Calculated properties

Cs2PbZn2S4 (space group C2/m) | r2SCAN+rVV10 | volume per atom: 27 Å3/atom
CaMg₂Au₄Al intermetallic (space group #166) | r2SCAN | volume per atom: 19 Å3/atom
LaIrSn₂ intermetallic (space group #63) | r2SCAN | volume per atom: 25 Å3/atom
PtZnGe (space group P4/nmm) | r2SCAN | volume per atom: 16 Å3/atom